| compound | space group | system | theory | remark | result |
|---|---|---|---|---|---|
| H6Li2O6Pt | #147 | 2D form, number of layers: 1 | HSE06+D3 | - | thickness excluding van der Waals radii 3.628 angstrom; cell length a 5.294 angstrom |
| P4Pd4Zr3 | #71 | - | optB88-vdW | - | density of states within about 0.4 eV of the Fermi energy 0.401 states/eV per atom |
| Mg2CdZnO4 | Pm | - | DFT-LDA | - | computed widest band gap in the vicinity of the Fermi level 1.189 eV; computed E_LUMO − E_HOMO 1.189 eV |
| Al2CdTe4 | #111 | aluminum-site germanium (GeAl), 1 in every 8 substituted | HSE06 hybrid DFT | doubtful | computed widest band gap in the vicinity of the Fermi level 0.759 eV; total spin moment ms of the cell 1 μ_B |
| Cr5S8 | #12 | neutral chromium vacancy (VCr) (site 3 of 3), calculated in a cell of 26 atoms | HSE06 hybrid DFT | not the ground state; doubtful: the cells may be in different spin or electronic states, so their differences needn't come from the stated change | density of states within about 0.4 eV of the Fermi energy 0.213 states/eV per atom; spin polarization near the Fermi level 87.24 % |
| Mo6IrPt | Pm-3 | Au substituting for Ir, 1 in 4 | r2SCAN meta-GGA | - | cell length a 4.990 angstrom; average of the 12 shortest interatomic distances from the doping site 2.805 angstrom; volume change per atom 0.398 % |
| Na2S6Sn2Zn | #43 | sodium-site mercury (HgNa), 1 in every 8 substituted | HSE06 hybrid DFT | - | substitution energy E_sub 3.0 eV |
| LaMg2Y2 (001) surface | #63 | 11.0 Å thick film | HSE12s | - | density of states within about 0.2 eV of the Fermi energy 1.118 states/eV per atom |
| CaGe2LaNi4 (11-20) surface | #187 | 10.2 Å thick film | HSE06 hybrid DFT | - | work function 3.5 eV |
| Al2CoNi2 | - | film, in (10-11) orientation,, approximately 9 Å thick, indexed in the ordered unit cell, with Cu on the outermost Al sites | DFT (PBEsol) | - | magnetic moment per atom 0.2 Bohr magnetons per atom |
| Ga3Ti4V | #140 | - | r2SCAN meta-GGA | doubtful | density of states within about 0.4 eV of the Fermi energy 0.695 states/eV per atom; spin polarization near the Fermi level -0.64 %; maximum local spin moment 0.839 μ_B |
| Cs4H5K (11-20) surface | #166 | 8.6 Å thick film | PET-OMat-S (machine-learned potential) | - | surface energy 0.2 J/m² |
| InMg2Ti3 | #38 | - | revTPSS | doubtful: it includes the strain energy of another functional's geometry | formation energy referenced to the Amm2 phases of Ti5In and Mg5In 151.8 meV atom⁻¹ |
| Ba4Hf3O12Ti | #38 | neutral hafnium on the barium site (HfBa) (site 1 of 2), calculated in a cell of 40 atoms | r2SCAN meta-GGA | - | total spin moment ms of the cell 2 μ_B; maximum local spin moment 0.605 μ_B |
| Hf3N7Zr4 | #146 | nitrogen-site oxygen (ON) (site 2 of 3), 1 in every 14 substituted | DFT (PBEsol) | - | density of states within about 0.4 eV of the Fermi energy 0.326 states/eV per atom |
| AsHfP | #129 | hafnium-site zirconium (ZrHf), 1 in every 8 substituted | DFT (PBEsol) | - | substitution energy E_sub -0.3 eV |
| AlBNi3Y | #191 | neutral nickel vacancy (VNi), 36 atoms per supercell, pure elements as reference | MACE-MPA-0 (machine-learned potential) | - | E_f 2.1 eV |
| Sr3Bi2Se6 | R-3m | - | r²SCAN+D3(BJ)-ATM | - | computed widest band gap in the vicinity of the Fermi level 0.998 eV; computed E_LUMO − E_HOMO 0.998 eV |
| In6LaRh4 (001) surface | #121 | 14.9 Å thick film | DFT (PBEsol) | - | density of states within about 0.2 eV of the Fermi energy 0.527 states/eV per atom |
| Sn2Cd6TeSSe6 | Amm2 | - | DFT (PBEsol) | - | enthalpy of formation -0.4 eV per atom |
| In5NiRh4 (110) surface | #123 | 8.8 Å thick film | r²SCAN+rVV10 | - | density of states within about 0.2 eV of the Fermi energy 0.520 states/eV per atom |
| Fe2CoGaC | P2/m | B substituting for C, 1 in 6 | r2SCAN meta-GGA | - | cell length a 3.794 angstrom; unit cell dimension b 3.794 angstrom; c 3.792 angstrom; average of the 6 shortest interatomic distances from the doping site 1.932 angstrom; volume change per atom 0.670 % |
| In2N3Sc | #71 | neutral indium vacancy (VIn), calculated in a cell of 30 atoms | DFT (PBEsol) | doubtful: the moment doesn't fit the electron count, so bands are partly filled on this k-mesh | computed widest band gap in the vicinity of the Fermi level 1.111 eV; computed E_LUMO − E_HOMO 0.000 eV |
| BaGa3Pt | #107 | neutral platinum vacancy (VPt), calculated in a cell of 25 atoms | HSE12 | - | density of states within about 0.4 eV of the Fermi energy 0.363 states/eV per atom |
| AsClNbO5Rb | #129 | neutral chlorine vacancy (VCl), calculated in a cell of 36 atoms | r2SCAN meta-GGA | - | largest atomic shift in the host crystal 0.325 angstrom |
| O5Sc2Sr2 | #12 | - | r²SCAN+D3(BJ)-ATM | - | computed widest band gap in the vicinity of the Fermi level 4.053 eV; computed E_LUMO − E_HOMO 4.053 eV |
| Ba2CrNbO6 | #225 | - | r2SCAN meta-GGA | not the ground state | maximum local spin moment 2.536 μ_B |
| Cr2In4S7Se | #8 | - | r2SCAN meta-GGA | - | volume per atom 22 Å3/atom |
| delafossite silver aluminium oxide | #166 | silver-site arsenic (AsAg), 1 in every 7 substituted | DFT (PBEsol) | doubtful | total spin moment ms of the cell 0.478 μ_B |
| LaNiSb | #194 | antimony-site lead (PbSb), 1 in every 8 substituted | DFT (PBEsol) | - | density of states within about 0.4 eV of the Fermi energy 0.606 states/eV per atom |
| Ti5Si3O | P63/mcm | neutral Si vacancy, 36-atom cell | HISS | - | density of states within about 0.4 eV of the Fermi energy 0.395 states/eV per atom |
| BaO3 (010) surface | #41 | 10.7 Å thick film | r2SCAN meta-GGA | - | surface energy 0.4 J/m² |